Simulation summary

[r2SCAN-D4//ωB97X-D3(BJ)] protolytic elimination of HCl from Ti(CH₃)(NH₂)Cl₂ + NH₃ to form Ti(CH₃)(NH₂)₂Cl in the gas phase (remark: the same calculation in ωB97M-V missed its lab check on activation energies; the saddle lies below the separated products): ΔH‡ (298 K, singlet path, vs. separated reactants) = 50.6 kJ mol⁻¹
[r2SCAN] amorphous Nb₂O₅ with one added Ir atom, charge +2, mean over cells' lowest sites (remark: this method missed its lab check; a learned potential made the glass; charge or spin leaves the guest in some cells): shortest interatomic distance from Ir = 2.01 Å
[rev-vdW-DF2] (2×1) reconstruction of clean Si(001), band of the bend of SiH bonded to C and two Si (mixed with the C-Si stretch of SiH bonded to C and two Cl; skeletal bend at C bonded to four Si; the higher in wavenumber of 2 such; one mode per cell) at the reacting site after the step SiH2Cl2(g) → SiHCl2* + H* (at the two atoms of one dimer (bare Si and bare C)), 2.4 nm² cell (remark: not checked against measurements; the product may have lower forms): infrared band strength per cell for out-of-plane polarisation = 3.9 km/mol
[binary-encounter-Bethe (BEB) theory on G0W0 levels//ωB97X-D3(BJ)] gaseous ZrCpBr3, name: tribromo(cyclopentadienyl)zirconium (remark: not checked against measurements): electron-impact ionisation rate coefficient for Maxwellian electrons at kT = 2 eV = 9.9e-16 m³/s, electron-impact ionisation rate coefficient for Maxwellian electrons at kT = 3 eV = 7.9e-15 m³/s, electron-impact ionisation rate coefficient for Maxwellian electrons at kT = 5 eV = 4.8e-14 m³/s, electron-impact ionisation rate coefficient for Maxwellian electrons at kT = 10 eV = 2.3e-13 m³/s
[r2SCAN] zinc-blende boron monoarsenide, As antisite on the B site next to a vacant B site, in its lowest form at each charge (remark: not checked against measurements): minimum principal component of the elastic dipole tensor for q = 0 (positive = expansive) = 6.3 eV, intermediate principal elastic dipole component, charge 0 (sign convention: positive = expansive) = 10.7 eV, maximum eigenvalue of the elastic dipole tensor Pij for q = 0 (positive = expansive) = 18.1 eV
[transition-state theory on rev-vdW-DF2//r2SCAN+rVV10] α-cristobalite SiO2(101) with 4.9 single silanols per nm², reaction O-H* + AsCl3 → O-AsCl2* + HCl (first ligand exchange), 1.63 nm² cell (remark: r2SCAN+rVV10 missed its lab check on barriers): log10 k for the surface reaction of the adsorbed reactant (k in s⁻¹, 300 °C) = 4.3, log10 k for the surface reaction of the adsorbed reactant (k in s⁻¹, 400 °C) = 5.3
[PBEsol ΔSCF on HSE06 geometries] pseudomorphic Al0.25Ga0.75N on GaN(0001), Ga atom (bonded to 3 N at 1.96 to 2.01 Å; 1.9 Å from the defect's centre; 1.6 Å into the Al0.25Ga0.75N from the interface at the Ga face (0001) of GaN) at an N vacancy (charge 0; spin moment 1 μB; 1.0 Å into the Al0.25Ga0.75N from the interface at the Ga face (0001) of GaN) in a stack (remark: atoms' shifts narrowly missed their lab check; one small model of the interface; the alloy is an ordered stand-in): Ga 2p binding-energy shift excluding final-state screening, vs. the same atom with no defect = 0.35 eV, final-state term of ΔEB(Ga 2p) relative to the same atom in the defect-free model = -0.57 eV
[r2SCAN] O interstitial near the amorphous Al₂O₃/amorphous InGa₃Zn₂O₈ interface, 1.9 Å into the amorphous InGa3Zn2O8 from interface 1, bonded to 2 Ga + 1 Zn at charge +1, bonded to 1 Ga + 1 In + 1 Zn at charge -2 (remark: one site in one model; a metastable level in HSE06; the glass itself may hold the carrier; the defect moves or rebonds away from this site; its depth differs with its charge; the same calculation in HSE06 missed its lab check): ε(0/-1) − E_VBM, a-InGa₃Zn₂O₈ = 1.32 eV